Sr2RhCu2 (#71) was studied in DFT (r2SCAN), where its electron occupation of the 4d subshell per rhodium atom equals 8.9, its band center ε_4d − E_F of occupied Rh states equals -1.76 eV, its electron occupation of the 3d subshell per copper atom equals 9.8 and its band center ε_3d − E_F of occupied Cu states equals -2.94 eV.

Within DFT (r2SCAN), Mn2CoGe (P4/mmm) is found to have an electron occupation of the 4p subshell per germanium atom of 3.4 and a band center ε_4p − E_F of occupied Ge states of -4.41 eV.

CeMn2Si2 (#139) was studied in DFT (r2SCAN), where its electron occupation of the 3p subshell per silicon atom equals 3.2 and its band center ε_3p − E_F of occupied Si states equals -3.23 eV.

Within r2SCAN+rVV10, MnSbS2Cl (Pnma) is found to have an electron occupation of the 3d subshell per manganese atom of 5.3, an occupied Mn 3d band center relative to the valence band maximum of -2.60 eV, an electron occupation of the 5s subshell per antimony atom of 1.9, an occupied Sb 5s band center relative to the valence band maximum of -8.27 eV, an electron occupation of the 5p subshell per antimony atom of 2.3 and an electron occupation of the 3p subshell per sulfur atom of 4.7.

BaCa2CuF8 (P-1) was studied in r2SCAN+U, where its electron occupation of the 5p subshell per barium atom equals 5.9, its occupied Ba 5p band center relative to the valence band maximum equals -8.73 eV, its electron occupation of the 3d subshell per copper atom equals 9.1, its occupied Cu 3d band center relative to the valence band maximum equals -2.34 eV, its electron occupation of the 2p subshell per fluorine atom equals 5.8 and its occupied F 2p band center relative to the valence band maximum equals -1.70 eV.

Hf2Mn3Ge (#166) was studied in DFT (r2SCAN), where its electron occupation of the 5d subshell per hafnium atom equals 3.2, its band center ε_5d − E_F of occupied Hf states equals -1.96 eV, its electron occupation of the 3d subshell per manganese atom equals 5.7, its band center ε_3d − E_F of occupied Mn states equals -2.57 eV, its electron occupation of the 4s subshell per germanium atom equals 1.4 and its band center ε_4s − E_F of occupied Ge states equals -9.56 eV.

Sr2ZnTe2F2 (#115) was studied in DFT (r2SCAN), where its electron occupation of the 2p subshell per fluorine atom equals 5.8 and its occupied F 2p band center relative to the valence band maximum equals -5.64 eV.

AgMg(SO4)2 (P-1) was studied in DFT (r2SCAN), where its electron occupation of the 4d subshell per silver atom equals 9.5, its occupied Ag 4d band center relative to the valence band maximum equals -2.92 eV, its electron occupation of the 3p subshell per sulfur atom equals 1.2, its occupied S 3p band center relative to the valence band maximum equals -6.71 eV, its electron occupation of the 2p subshell per oxygen atom equals 4.9 and its occupied O 2p band center relative to the valence band maximum equals -3.49 eV.